First-principles data

L12 Au3Li
functional: RPBE + Boltzmann transport with electron-phonon scattering
remark: the same calculation in r2SCAN missed its lab check on Hall coefficients for a constant mean free path; may not be converged
ordinary weak-field Hall coefficient at 295 K (negative if electron-like): 0.870 ×10⁻¹⁰ m³/C
phonon-limited Hall mobility at 295 K: 10 cm²/(V s)

amorphous Al2O3 with 7.2 OH/nm², reaction CHO2* + H* → H2 + CO2* at a full inhibitor layer of HCOOH (bound by HCOOH + OH* → CHO2* + H2O; 4.5 per nm²), 1.11 nm² cell
functional: rev-vdW-DF2//r2SCAN+rVV10
remark: r2SCAN+rVV10 missed its lab check on layers' densities and losses; one patch of a glass that a learned potential made; the slab has a lower form
largest barrier from a minimum on the path itself: 1.94 eV

second transition state in the aqueous cleavage of the Si-O bond of Si(OH)2-O in the ring Si(OH)2O(Si(OH)2O)3 (a cluster model of SiO2) by water (helped by H3PO4), 3 further explicit waters, etchant at 1 mol/L, associative path; at this point: Si-O breaks and 3 H transfers
functional: B3LYP-D4/C-PCM
Si-O distance (bond to the leaving group): 1.935 Å
magnitude of the imaginary frequency: 527 cm-1

bare Pt(111), reaction Ru(tmm)(CO)3 → C7H5O3Ru* + H* (by C-H scission; Ru(tmm)(CO)3 = tricarbonyl(trimethylenemethane)ruthenium) at a full inhibitor layer of acetylacetone (enol) (bound by Hacac → C5H7O2* + ½ H2; 2.4 per nm²), 1.67 nm² cell
functional: r2SCAN+rVV10
Bader charge of the reacting Pt atom at the transition state: 0.08 e
Bader charge of the reacting C atom at the transition state: -0.21 e
Bader charge of the reacting H atom at the transition state: 0.09 e

hexagonal AlN (aluminum nitride) (P63mc), In replacing Al at the I2 fault, (0001) plane,, charge 0
functional: HSE06 on r2SCAN geometries
remark: not checked against measurements
segregation energy (on the site nearest the fault plane, negative if bound): -0.182 eV

Co (P63/mmc), cleavage through a sheet of Zr on Co sites in the (0001) plane, 4.78 Zr per nm² or 1 per 4 primitive cells of the plane, neutral cell, cut between atomic planes 1.98 Å apart
functional: r2SCAN+rVV10 on rescaled PBEsol geometries
remark: not checked against measurements
relaxed work of separation (both faces together): 4.15 J/m²

noncentrosymmetric orthorhombic Pca2₁ polymorph of ZrO2, (001) film at -1% biaxial strain
functional: DFT-LDA
remark: not checked against measurements
mean static permittivity (at fixed strain): 23.8
static permittivity normal to the film (at fixed strain): 25.1
mean optical permittivity: 5.50
static permittivity along the long axis a (at fixed strain): 20.6
static permittivity along b (at fixed strain): 25.6
static permittivity along the polar axis c (at fixed strain): 25.1

the gas-phase reaction cyclo[C(CH2CH3)(SiI3)CHCHCHCH] → cyclo[C(CHCH3)CHCHCHCH] + SiHI3
functional: optB88-vdW//PBE0-D3(BJ)
remark: not checked against measurements
reaction enthalpy at 298 K: 105.3 kJ/mol

Cl substituting for Co at the Σ5 (310)[001] symmetric tilt grain boundary in fluorite CoSi2, 1.12 solute atoms per nm²
functional: r2SCAN + Landauer transport
remark: this method missed its lab check on pure metals' clean boundaries; a lower structure may exist; may not be converged
specific resistance added to the clean boundary's: 0.030 fΩ m²
specific resistance: 2.38 fΩ m²
mean electron reflection probability: 65.5 %
Landauer conductance per area: 0.2747 ×10¹⁵ S/m²

a Si dangling bond (backed by two Si and one O) near the interface of La-doped HfO2/SiO2 on Si(001), 0.4 Å into the Si from interface 4, the lower (001) face of Si against SiO2, total charge 0, reaction: Si• + H2 → Si-H + H
functional: r2SCAN + harmonic transition-state theory
remark: one path at one site in one model; the released atom ends up bonded, not free; only H's modes are counted; no tunnelling; the same calculation in HSE06 missed its lab check
kinetic isotope effect on the forward rate, hydrogen over deuterium (at 125 °C): 4.4
kinetic isotope effect on the forward rate, hydrogen over deuterium (at 400 °C): 2.8
kinetic isotope effect on the reverse rate, hydrogen over deuterium (at 125 °C): 4.7
kinetic isotope effect on the reverse rate, hydrogen over deuterium (at 400 °C): 2.4

hydrogen interstitial defect in a-Ga-Zn-O, Ga/Zn = 1/2, mean over sites, Fermi level at the conduction band minimum, against ½H2
functional: HSE
remark: a learned potential made the glass; not checked against measurements
formation energy (charge +1): -0.33 eV
formation energy (charge -1, counting only the hydride at -1): 0.54 eV

cubic Si (Fd-3m), B on an interstitial site at the Frank sessile partial dislocation of interstitial type, Burgers vector 1/3⟨111⟩, line along ⟨110⟩, fault plane (111), core structure: 5/7 ring, with every atom fourfold, one defect per 15.4 Å of line
functional: r²SCAN
remark: this method missed its lab check
binding energy to the dislocation (positive if they attract, Fermi level at mid-gap, charge -1 at the core and +1 in the bulk): 2.24 eV
binding energy to the dislocation (positive if they attract, charge +1): 1.91 eV
binding energy to the dislocation (positive if they attract, charge 0): 2.42 eV
binding energy to the dislocation (positive if they attract, charge -1): 2.74 eV

CoSb2 (Pnnm), r2SCAN structure, axes c < a < b
functional: r2SCAN + Boltzmann transport with a constant mean free path
remark: this method missed its lab check; so anisotropic that a polycrystal's value can lie far from the mean
apparent carrier density from the size of the mean Hall coefficient at 295 K: 0.811 ×10²² cm⁻³
Hall mobility at 295 K per nm of mean free path: 2.91 cm²/(V s)

Cu2O(100) slab with 5.6 bridge-bonded OH per nm² (native Cu oxide model), reaction [C2H5O]* + HfCl4 → Cl* + [C2H5O]HfCl3 at a full inhibitor layer of ethanol (bound by EtOH + OH* → C2H5O* + H2O; 5.6 per nm²), 1.43 nm² cell, gas at 10 Pa
functional: transition-state theory on r2SCAN+rVV10
remark: not checked against measurements; a higher saddle may lie on the way; an unconfirmed saddle; other bonds change too; the separated products may be too high; with estimated vibrations
log10 of the net rate per site in s⁻¹, ignoring competing reactions (150 °C): -5.6
log10 of the net rate per site in s⁻¹, ignoring competing reactions (250 °C): -4.5
log10 of the net rate per site in s⁻¹, ignoring competing reactions (350 °C): -3.8

elementary step COH* → OH* + C* on NbSi2(10-12) with Si termination
functional: harmonic transition-state theory on rev-vdW-DF2
remark: this method missed its lab check on barriers
log10 of the forward rate constant in s⁻¹ (200 °C): 6.4
log10 of the forward rate constant in s⁻¹ (300 °C): 7.5
log10 of the forward rate constant in s⁻¹ (400 °C): 8.3
log10 of the backward rate constant in s⁻¹ (300 °C, per site at unit coverages): -4.0

hydrogen adatom layer on the CoSi(100) surface exposing both cobalt and silicon, 1.17 nm² cell
functional: optB88-vdW//rev-vdW-DF2
remark: not checked against measurements; the surface itself rearranges
mean formation energy per adsorbate (23.9 per nm², against H2(g)): 0.03 eV